DFT results

Compound, Symmetry, Functional, Remark, ω_max(Γ) [1/cm]
MgZn2Te3, Imm2, DFT (LDA), without LO-TO splitting, 268